Q: What does DFT (r2SCAN) give for an O atom (bonded to 3 In and 1 Zn; 2.73 Å from the defect) at interstitial H (charge -1; as H on metal; nearest metals In at 1.8 Å, In at 1.9 Å, In at 2.6 Å, Zn at 3.2 Å and In at 3.6 Å) in amorphous InGaZnO4 (cooled at 270 K/ps) (remark: such values missed their lab check; a learned potential made the glass; usually not the lowest form at this charge)?
A: The C_Q (e²qQ/h) of ¹⁷O is -2.76 MHz and the asymmetry parameter η of the electric field gradient tensor is 0.84.

Q: What does rev-vdW-DF2 give for the reaction Ru(CH3C(CH2)CHC(CH2)CH2)(EtCp)* → Ru(EtCp)* + CH3C(CH2)CHC(CH2)CH2* on Ru(10-15)?
A: The Ru-C bond length in the transition state (breaking bond) is 2.54 angstrom, the modulus of the imaginary harmonic frequency of the transition structure on a rigid slab is 126 cm-1, the q_Bader(ads) at the TS is -0.74 e and the ΔZPE‡ (forward) is -0.01 eV.

Q: What does r2SCAN ΔSCF on r2SCAN+rVV10 geometries give for a surface Hf atom (bonded to 6 O, and to S of the adsorbate; 1.8 Å below the adsorbate-free surface's top heavy atom) beside intact adsorbed EtSH on hydroxyl-covered monoclinic HfO2(-111) with OH densities of 2.3 nm⁻² (terminal) and 2.3 nm⁻² (bridging) (surface coverage 0.76 nm⁻²) (remark: its lab check passed, but had no case like this; less sure for a transition metal in a compound)?
A: The Hf 4f7/2 CLS relative to the substrate component is 0.10 eV, the initial-state part of BE(Hf 4f7/2) − BE(substrate Hf 4f7/2) is 0.11 eV and the final-state contribution to the Hf 4f7/2 core-level shift relative to the substrate peak is -0.01 eV.

Task: estimate the rev-vdW-DF2//r2SCAN+rVV10 result for the reaction O-Hf(NEtMe)3* + glycol → O-Hf(NEtMe)2(OCH2CH2OH)* + HNEtMe (co-reactant's ligand exchange; following O-H* + Hf(NEtMe)4 → O-Hf(NEtMe)3* + HNEtMe; the grafted Hf is bonded to one O and one OH of the surface) on α-cristobalite SiO2(101) with 4.9 single silanols per nm² (1.63 nm² cell) (remark: r2SCAN+rVV10 missed its lab check on barriers).
Answer: Ea from the adsorbed state 0.22 eV, relative energy of the transition state (zero = separated reactants) -0.73 eV, activation energy of the reverse reaction starting from the adsorbed products 1.09 eV and max(Ej − Ei) over all states i and later states j of the reaction path, including the desorbed state 0.91 eV

Q: What does binary-encounter-Bethe (BEB) theory on Hartree-Fock orbitals with an ωB97M-V threshold give for gaseous Nb(OMe)3 (name: trimethoxoniobium) (remark: not checked against measurements; Hartree-Fock's electronic state may differ from DFT's)?
A: The total electron-impact ionization cross section at 50 eV is 17.0 Å², the total electron-impact ionization cross section at 70 eV is 18.3 Å², the total electron-impact ionization cross section at 100 eV is 18.1 Å², the total electron-impact ionization cross section at 200 eV is 14.8 Å², the total electron-impact ionization cross section at 500 eV is 8.88 Å² and the total electron-impact ionization cross section at 1000 eV is 5.43 Å².

Q: What does rev-vdW-DF2 give for MoH2* → MoH* + H* on Mo(110) (remark: this method puts whole depositions too far uphill)?
A: The ΔE of reaction with adsorbates at infinite separation is 0.00 eV.